r2SCAN meta-GGA predicts that tetragonal InMn2Ti3 [P4/mmm, #123] has a reflectance dip wavelength of 400 nm and a reflectance at the dip of 56 %.
r²SCAN shifted to the HSE06 gap predicts that monoclinic VLi4O4F [Cc, #9] has a n∞ of 1.73, an electronic dielectric constant of 2.99, a n at 589 nm of 1.76, a birefringence in the long-wavelength limit of 0.022, a birefringence at 589 nm of 0.024 and a reciprocal dispersive power of 32.
r²SCAN+rVV10 gives Cs(NH3)OH [C2/m] a formation energy of -0.8 eV/atom.
r2SCAN meta-GGA gives CaLaAu2 [Fm-3m] (remark: metallic, and in good metals electrons carry most of the heat) an electronic thermal conductivity from the Wiedemann–Franz law at 300 K of 33 W/mK, a ratio of bulk modulus to shear modulus of 3.02, a longitudinal wave speed cL of 3.21 km s⁻¹, a transverse speed of sound of 1.54 km s⁻¹, a mean sound velocity vm of 1.73 km s⁻¹, a Debye temperature of 175 K and an amorphous limit of the lattice thermal conductivity of 0.41 W/mK.
r2SCAN meta-GGA gives triclinic WCuO4 [P-1, #2] a ratio of bulk modulus to shear modulus of 2.69, a longitudinal wave speed cL of 4.31 km s⁻¹, a transverse speed of sound of 2.15 km s⁻¹, a mean sound velocity vm of 2.41 km s⁻¹, a Debye temperature of 296 K and an amorphous limit of the lattice thermal conductivity of 0.82 W/mK.
r2SCAN meta-GGA gives monoclinic TiHf5N5 [C2/m, #12] a plasma frequency of 3.90 eV, a square root of the mean-square Fermi velocity of 4.70 ×10⁵ m/s, a ρλ of 16.9 ×10⁻¹⁶ Ω m², a minimum plasma energy ħω_p of 3.38 eV, a Drude plasma energy (maximum over directions) of 4.42 eV and a figure of merit ρλ along the optimal transport axis of 13.9 ×10⁻¹⁶ Ω m².
Measurements on Pt2LaGe2 (P21/c) find a band gap of 0 eV (a metal, no gap). r2SCAN meta-GGA predicts that monoclinic Pt2LaGe2 [P21/c, #14] has a computed band gap in the presence of spin-orbit coupling of 0.00 eV.
r2SCAN meta-GGA gives monoclinic GaSc3O [C2/c, #15] a shortest Sc–O bond length of 2.07 Å and a shortest Sc–Ga bond length of 2.84 Å.
r2SCAN meta-GGA predicts that Ba6PtAu2S [R3] has a number of 5p electrons per barium atom in filled states of 6.0, a DOS-weighted average of E − EF over occupied Ba 5p states of -14.30 eV, a number of 5d electrons per platinum atom in filled states of 9.6, a DOS-weighted average of E − EF over occupied Pt 5d states of -2.84 eV, a number of 5d electrons per gold atom in filled states of 9.8 and a DOS-weighted average of E − EF over occupied Au 5d states of -4.66 eV.
r2SCAN meta-GGA predicts that hexagonal V4GaN2S [P-6m2, #187] has an average volume per atom of 12 Å3/atom.
r2SCAN meta-GGA predicts that trigonal GaCrTiC [P-3m1, #164] has an average volume per atom of 13 Å3/atom.
r2SCAN meta-GGA predicts that orthorhombic In2IrLa5 [Pbam, #55] has an absorptive part of the interband relative permittivity at 0.5 eV of 75, an absorptive part of the interband relative permittivity at 0.75 eV of 48, an absorptive part of the interband relative permittivity at 1 eV of 32, an absorptive part of the interband relative permittivity at 1.25 eV of 27, an absorptive part of the interband relative permittivity at 1.5 eV of 21 and an absorptive part of the interband relative permittivity at 2 eV of 17.
r²SCAN+rVV10 predicts that triclinic C10H9CdNO8 [P-1, #2] has a conduction-band effective mass at 12° from the c axis of 9.5 m_0 and an electron mass 11° off the a-axis of 19 m_0.
r2SCAN meta-GGA predicts that orthorhombic CeCa2H8 [Immm, #71] has a number of 5d electrons per cerium atom in filled states of 2.6, an occupied Ce 5d band center relative to the valence band maximum of -2.34 eV, a number of 4f electrons per cerium atom in filled states of 0.9, an occupied Ce 4f band center relative to the valence band maximum of -0.80 eV, a number of 1s electrons per hydrogen atom in filled states of 1.3 and an occupied H 1s band center relative to the valence band maximum of -2.23 eV.
r²SCAN+U shifted to the HSE06 gap gives monoclinic Sn3MnKO8 [Cm, #8] an index of refraction along b at a wavelength of 589 nm of 1.90, a refractive index at 589 nm in a direction 10° from the a axis of 1.92 and a principal index of refraction at λ = 589 nm with vibration direction 34° from c of 1.97.
r2SCAN meta-GGA gives rhombohedral Ga3InPd4 [R3, #146] an average volume per atom of 16 Å3/atom.
r²SCAN+U predicts that monoclinic SnCoLi2O4 [C2, #5] has a number of 2p electrons per oxygen atom in filled states of 5.2 and an occupied O 2p band center relative to the valence band maximum of -3.17 eV.
r2SCAN meta-GGA gives cubic MgSO4 [F-43m, #216] an electron effective mass of 0.66 m_0.
r2SCAN meta-GGA predicts that tetragonal Ta3B2 [P4/mbm, #127] has an absorptive part of the interband relative permittivity at 3 eV of 17 and an absorptive part of the interband relative permittivity at 5 eV of 12.
r2SCAN meta-GGA predicts that orthorhombic Nb3Zr [Cmcm, #63] has a reflectance (λ = 450 nm) of 52 %, a reflectance (λ = 550 nm) of 53 %, a reflectance (λ = 633 nm) of 62 % and a reflectance (λ = 650 nm) of 64 %.
r2SCAN meta-GGA gives orthorhombic Sn3CuBa2 [Fmmm, #69] a reflectance dip wavelength of 460 nm and a reflectance at the dip of 41 %.
r2SCAN meta-GGA predicts that rhombohedral InZnP [R-3m, #166] has a formation energy of -0.1 eV/atom.
r2SCAN meta-GGA predicts that tetragonal CdPt5Ge [P4/mmm, #123] has an absorptive part of the interband relative permittivity at 0.5 eV of 54, an absorptive part of the interband relative permittivity at 0.75 eV of 46, an absorptive part of the interband relative permittivity at 1 eV of 32, an absorptive part of the interband relative permittivity at 1.25 eV of 36, an absorptive part of the interband relative permittivity at 1.5 eV of 27 and an absorptive part of the interband relative permittivity at 2 eV of 26.
r²SCAN+rVV10 gives orthorhombic BiSb [Pmma, #51] an unscreened Drude ħω_p of 2.47 eV, a minimum principal-axis bare plasma energy ħω_p,min of 1.60 eV, an energy of the lowest-lying plasmon of 14.62 eV, a localized surface plasmon resonance quality factor −ε1/ε2 at 633 nm of 0.30, a solar energy absorption of an opaque layer of 26 % and a visible light transmittance of a 10 nm film of 10 %.
r²SCAN+U shifted to the HSE06 gap predicts that tetragonal CrSr2BaO5 [I4/mcm, #140] has an optical absorption edge at 1 μm⁻¹ (direct transitions only) of 3.35 eV, a computed energy difference ΔE (absorption onset minus band gap) of 0.14 eV, an optical absorption edge at 10 μm⁻¹ (direct transitions only) of 3.47 eV, a direct optical absorption coefficient α at λ = 589 nm of 0.00 per μm and a maximum theoretical PV efficiency for a 0.5-micrometer-thick absorber (direct absorption only) of 1.2 %.
HSE06 hybrid DFT predicts that hexagonal PtBaO3 [P63mc, #186] has a computed smallest direct gap of 3.79 eV, a computed band gap in the presence of spin-orbit coupling of 3.57 eV and a computed minimum vertical band gap in the presence of SOC of 3.61 eV.
r²SCAN+rVV10 gives Ta3NbMoS10 [R3m] a formation energy of -1.2 eV/atom.
r²SCAN+rVV10 gives C8H9ClO2 [Pnma] an electron mass parallel to the c-axis of 2.5 m_0 and a me* along a of 3.9 m_0.
r2SCAN meta-GGA gives monoclinic NaGeTeO5 [C2/c, #15] an absorptive part of the interband relative permittivity at 0.5 eV of 15, an absorptive part of the interband relative permittivity at 0.75 eV of 4.2, an absorptive part of the interband relative permittivity at 1 eV of 1.4, an absorptive part of the interband relative permittivity at 1.25 eV of 0.78, an absorptive part of the interband relative permittivity at 1.5 eV of 0.55 and an absorptive part of the interband relative permittivity at 2 eV of 0.14.
r2SCAN meta-GGA gives cubic MoW3 [Fm-3m, #225] an average volume per atom of 16 Å3/atom.
r2SCAN meta-GGA gives cubic Mn5Mo [F-43m, #216] a real part of the dielectric function at 633 nm of -2.5 and an imaginary permittivity ε″ at 633 nm of 39.
r2SCAN meta-GGA gives tetragonal Sn3AuPt4La2 [P-4m2, #115] a volumetric mass density of 11.9 g/cm³.